Formula; Case; Theory; Change in the cell's outward dipole (at the transition state, from the surface before the step) [e Å]; Change in the cell's outward dipole (after the step, with any gaseous product gone, from the surface before the step) [e Å]
Si(001)-(2×1):H; "reaction SiH3CH3(g) + H* → SiH2CH3* + H2(g) (exchange with a surface group; the two bonds swap partners) at a surface Si atom, cell area 2.36 nm²"; r2SCAN+rVV10; 0.11; 0.09